Computed values

C13H7NF4 in P-1
functional: HSE06+D3
computed direct gap E_g^dir: 3.35 eV
theoretical density: 1.59 g/cm^3
formation energy with respect to competing phases: 370 meV atom⁻¹